| Crystal | Space group | System | Method | Remark | Result |
|---|---|---|---|---|---|
| NiAs-type IrSn | - | - | PBEsol + Boltzmann transport | the same calculation in r2SCAN missed its lab check | a-axis phonon-limited resistivity at 373 K 9.80 μΩ·cm; ρ_c(373 K), phonon-limited 21.5 μΩ·cm; direction-averaged phonon-limited resistivity at 373 K 12.0 μΩ·cm |
| CaCu5-type SrCu5 | P6/mmm | - | r2SCAN+SOC + Boltzmann transport | the same calculation in r2SCAN missed its lab check | a-axis phonon-limited resistivity at 373 K 17.5 μΩ·cm; ρ_c(373 K), phonon-limited 8.84 μΩ·cm; direction-averaged phonon-limited resistivity at 373 K 13.2 μΩ·cm |
| o-ScRuSi | - | - | r2SCAN + Boltzmann transport | this method missed its lab check; the mean free path is too short for Boltzmann transport to be reliable | a-axis phonon-limited resistivity at 373 K 170 μΩ·cm; phonon-limited electrical resistivity along b at 373 K 57.4 μΩ·cm; ρ_c(373 K), phonon-limited 89.2 μΩ·cm; direction-averaged phonon-limited resistivity at 373 K 86.9 μΩ·cm |
| YIr₂Si₂ | I4/mmm | - | PBEsol + Boltzmann transport | the same calculation in r2SCAN missed its lab check | a-axis phonon-limited resistivity at 373 K 31.3 μΩ·cm; ρ_c(373 K), phonon-limited 13.9 μΩ·cm; direction-averaged phonon-limited resistivity at 373 K 22.1 μΩ·cm |
| alpha-diplatinum silicide | - | - | RPBE + Boltzmann transport | the same calculation in r2SCAN missed its lab check | a-axis phonon-limited resistivity at 373 K 6.76 μΩ·cm; ρ_c(373 K), phonon-limited 4.83 μΩ·cm; direction-averaged phonon-limited resistivity at 373 K 5.97 μΩ·cm |
| epsilon-Cu₃Sn | Pmmn | with the a axis shorter than b | r2SCAN + Boltzmann transport | this method missed its lab check | a-axis phonon-limited resistivity at 373 K 6.89 μΩ·cm; phonon-limited electrical resistivity along b at 373 K 7.86 μΩ·cm; ρ_c(373 K), phonon-limited 8.78 μΩ·cm; direction-averaged phonon-limited resistivity at 373 K 7.77 μΩ·cm |
| dizirconium silicide (Zr₂Si) | I4/mcm | - | r2SCAN+SOC + Boltzmann transport | the same calculation in r2SCAN missed its lab check | a-axis phonon-limited resistivity at 373 K 40.3 μΩ·cm; ρ_c(373 K), phonon-limited 15.5 μΩ·cm; direction-averaged phonon-limited resistivity at 373 K 26.3 μΩ·cm |
| epsilon-NiIn | - | - | r2SCAN + Boltzmann transport | this method missed its lab check | a-axis phonon-limited resistivity at 373 K 31.6 μΩ·cm; ρ_c(373 K), phonon-limited 4.45 μΩ·cm; direction-averaged phonon-limited resistivity at 373 K 10.4 μΩ·cm |
| pentatungsten trisilicide (W₅Si₃) | I4/mcm | - | r2SCAN + Boltzmann transport | this method missed its lab check; the mean free path is too short for Boltzmann transport to be reliable | a-axis phonon-limited resistivity at 373 K 57.6 μΩ·cm; ρ_c(373 K), phonon-limited 69.9 μΩ·cm; direction-averaged phonon-limited resistivity at 373 K 61.2 μΩ·cm |
| Ti5Si3 | P63/mcm | - | RPBE + Boltzmann transport | the same calculation in r2SCAN missed its lab check | a-axis phonon-limited resistivity at 373 K 87.5 μΩ·cm; ρ_c(373 K), phonon-limited 43.9 μΩ·cm; direction-averaged phonon-limited resistivity at 373 K 65.8 μΩ·cm |
| LiPd | P6̄m2 | - | r2SCAN+SOC + Boltzmann transport | the same calculation in r2SCAN missed its lab check | a-axis phonon-limited resistivity at 373 K 2.99 μΩ·cm; ρ_c(373 K), phonon-limited 12.5 μΩ·cm; direction-averaged phonon-limited resistivity at 373 K 4.01 μΩ·cm |
| ZrAu3 | Pmmn | with the a axis shorter than b | r2SCAN+SOC + Boltzmann transport | the same calculation in r2SCAN missed its lab check | a-axis phonon-limited resistivity at 373 K 50.5 μΩ·cm; phonon-limited electrical resistivity along b at 373 K 32.3 μΩ·cm; ρ_c(373 K), phonon-limited 63.0 μΩ·cm; direction-averaged phonon-limited resistivity at 373 K 45.0 μΩ·cm |